Simulation summary

1. a 3-layer stack of α-In2Se3 (fourfold side down) in AbBcA CaAbC BcCaB stacking, sites lettered from the bottom, anions in capitals: LDA (remark: not checked against measurements; rough, as the gap is nearly or fully closed) electrostatic potential step (vacuum above minus below) -2491.5 mV, out-of-plane 2D polarization (positive upward) -22.06 pC/m
2. an O vacancy with added 2 H near the interface of Al2O3 on GaN(0001), 2.7 Å into the amorphous Al2O3 from interface 1, the Ga face, (0001), of GaN against Al2O3: r²SCAN (remark: one site in one model; includes a wider rearrangement of the stack; a lower structure may be missing; the passivant doesn't stay bonded at the defect; not checked against measurements) binding energy (positive if bound) relative to 2 separate atoms of interstitial H 5.1 Å into the amorphous Al2O3 (Fermi level at the VBM of GaN) -4.02 eV
3. dissociation of adsorbed CH3OH into adsorbed CH3O and H on CH2CHCH2-precovered Ir(111) (2.9 CH2CHCH2 per nm²), slab cell with a surface area of 1.03 nm²: optB88-vdW//rev-vdW-DF2 (remark: the same calculation in rev-vdW-DF2 missed its lab check on clean surfaces' barriers; any barrier to entering the layer is left out) energy of the transition state relative to the gas-phase reactant 0.03 eV
4. isolated Fe adatom at a close-packed step edge of Mo(110): transition-state theory on RPBE with r2SCAN+rVV10's prefactor (remark: the same calculation in r2SCAN+rVV10 missed its lab check on barriers; the prefactor is assumed, and may be tenfold off) rate per path of descending the step by exchange (25 °C) 0.017 s⁻¹, rate per path of descending the step by exchange (100 °C) 11 s⁻¹, rate per path of descending the step by exchange (250 °C) 18000 s⁻¹, rate per path of descending the step by exchange (400 °C) 1.1e+06 s⁻¹
5. AlI3* → AlI2* + I* on the Al-terminated Al3Ti(110) surface with 8.6 CH3/nm² preadsorbed, slab cell with a surface area of 1.4 nm²: r2SCAN+rVV10//rev-vdW-DF2 (remark: the same calculation in rev-vdW-DF2 missed its lab check on clean surfaces' barriers; the layer has a lower arrangement that the search missed; the layer is metastable; only an estimate, as no saddle converged; it binds differently on the clean surface) energy of the transition state less that on the clean surface, both relative to the gas 4.53 eV
6. Os [P6_3/mmc, no. 194], self-supporting film (orientation (11-20), thickness 3.01 nm), 22-monolayer film, J ∥ [1-100], 300 K: RPBE on rescaled r2SCAN geometries (remark: not checked against measurements; functionals differ widely on its moments) ballistic conductance per width 24.8 G₀/nm, ballistic conductance per cross-sectional area 0.633 ×10¹⁵ S/m², ratio to the bulk's ballistic conductance per area 0.566, ratio to the bulk's conductivity (at the same constant relaxation time) 0.247, share of the ballistic conductance in the majority spin channel 50 %
7. α-cristobalite SiO2(101) slab bearing 4.9 single silanols (≡Si-OH) per square nanometer of surface, band of the bend of CH bonded to two C and Ru (mixed with the Si-O stretch of OH bonded to Ru and Si; the 5th highest in wavenumber of 5 such; 6 modes per cell) at the reacting site after the step O-H* + RuCp2 → O-Ru(C5H5)* + CpH, 1.6 nm² per periodic cell: rev-vdW-DF2 (remark: such values missed their lab check in r2SCAN+rVV10; the product may have lower forms) harmonic wavenumber (intensity-weighted mean) 815 cm-1
8. amorphous InGaZnO4 with 6.9 OH per nm², band of the skeletal bend at C bonded to three C and N (mixed with the rock of CH3 bonded to C; the 2nd highest in wavenumber of 3 such; one mode per cell) at the reacting site before the step O-H* + O-SiH2(NHtBu)* → (O)2SiH2* + tBuNH2 (earlier: SiH2(NHtBu)2 binds at O-H and loses NHtBu as tBuNH2), 1.2 nm² cell: GGA-PBEsol (remark: not checked against measurements; one small patch, and a learned potential made the glass) infrared intensity (per cell, field normal to the surface) 0.0 km/mol